1. ordered CaPtIn1.5Ga0.5 [Cm], Y(Ca) (next to 3 Ga, 7 In and 3 Pt), site fraction 1/8: r2SCAN meta-GGA lattice parameter along the a axis 10.45 Å, b-axis length 4.398 Å, c-axis lattice parameter 7.549 Å, average nearest-neighbor distance at the 13-coordinate dopant site 3.284 Å, lattice volume change on a per-atom basis -0.400 %
2. ordered Hf0.5Ti1.5SiC3 [P3m1], Ta(Hf), site fraction 1/4: r2SCAN meta-GGA lattice parameter along the a axis 3.280 Å, c-axis lattice parameter 16.16 Å, average nearest-neighbor distance at the 4-coordinate dopant site 2.036 Å, lattice volume change on a per-atom basis -0.540 %
3. ordered Mg0.8Zn0.2Ag [P4/mmm]: r2SCAN meta-GGA lattice parameter along the a axis 3.284 Å, c-axis lattice parameter 16.19 Å, ρ 6.673 g/cm3, average nearest-neighbor distance 2.820 Å, min. internuclear distance 2.747 Å
4. Zr10FeSb5 [C2]: DFT (PBEsol) lattice parameter along the a axis 12.33 Å, b-axis length 11.05 Å, c-axis lattice parameter 5.461 Å
5. Ag2CdSnS3Se [Cm]: r2SCAN meta-GGA lattice parameter along the a axis 8.259 Å, b-axis length 8.146 Å, c-axis lattice parameter 7.295 Å
6. MgPb3SnS5 [Cm], In substituting for Pb (site 2 of 3), 1 in 9: r2SCAN meta-GGA lattice parameter along the a axis 13.74 Å, b-axis length 4.047 Å, c-axis lattice parameter 10.17 Å, average nearest-neighbor distance at the 6-coordinate dopant site 2.867 Å, lattice volume change on a per-atom basis -1.295 %
7. SrGa4O7 [C2/c], H substituting for O (site 4 of 4), 1 in 14: r2SCAN meta-GGA lattice parameter along the a axis 13.65 Å, b-axis length 9.325 Å, c-axis lattice parameter 5.702 Å, average nearest-neighbor distance at the 3-coordinate dopant site 2.098 Å, lattice volume change on a per-atom basis 1.618 %
8. Ni3Si (trinickel silicide) [I4/mmm]: r2SCAN meta-GGA lattice parameter along the a axis 3.494 Å, c-axis lattice parameter 13.68 Å, ρ 8.120 g/cm3, average nearest-neighbor distance 2.430 Å, min. internuclear distance 2.422 Å; vs lab value: Ni3Si (Pm-3m): density = 7.91 g/cm³ (X-ray)
9. ordered Ta0.5Nb0.5VO3 [R3], Mo(V) (site 1 of 2), site fraction 1/8: r2SCAN meta-GGA lattice parameter along the a axis 5.070 Å, c-axis lattice parameter 14.92 Å, average nearest-neighbor distance at the 6-coordinate dopant site 2.154 Å, lattice volume change on a per-atom basis -0.131 %
10. V4W3 [I4/mmm]: r2SCAN meta-GGA lattice parameter along the a axis 3.070 Å, c-axis lattice parameter 21.30 Å
11. La3SiN3O2 [Fmm2], Se(O) (14-fold site), site fraction 1/8: r2SCAN meta-GGA lattice parameter along the a axis 9.988 Å, b-axis length 11.07 Å, c-axis lattice parameter 9.900 Å, average nearest-neighbor distance at the 14-coordinate dopant site 3.224 Å, lattice volume change on a per-atom basis 6.192 %
12. ordered Cs0.5Rb1.5CuAs [Pm]: HSE06 hybrid DFT lattice parameter along the a axis 6.422 Å, b-axis length 6.299 Å, c-axis lattice parameter 6.866 Å, interaxial angle β in the conventional cell 108.9 °
13. ScZrBi [I4/mmm], Ta(Zr), site fraction 1/10: r2SCAN meta-GGA lattice parameter along the a axis 4.229 Å, c-axis lattice parameter 16.14 Å, average nearest-neighbor distance at the 12-coordinate dopant site 3.152 Å, lattice volume change on a per-atom basis -0.752 %
14. RbNa2Bi [Pmmn], As(Bi), doped with 25% arsenic: HSE06 hybrid DFT lattice parameter along the a axis 5.386 Å, b-axis length 7.207 Å, c-axis lattice parameter 7.607 Å, average nearest-neighbor distance at the 6-coordinate dopant site 3.040 Å, lattice volume change on a per-atom basis -4.697 %
15. ordered TaW0.5Mo0.5S4 [Imm2], As(S) (site 4 of 4), site fraction 1/16: r²SCAN+D3(BJ) lattice parameter along the a axis 3.261 Å, b-axis length 24.42 Å, c-axis lattice parameter 5.652 Å, average nearest-neighbor distance at the 3-coordinate dopant site 2.538 Å, lattice volume change on a per-atom basis 0.352 %
16. BaNi2Si [R-3m]: r2SCAN meta-GGA lattice parameter along the a axis 4.035 Å, c-axis lattice parameter 16.73 Å, ρ 5.973 g/cm3, average nearest-neighbor distance 2.548 Å, min. internuclear distance 2.355 Å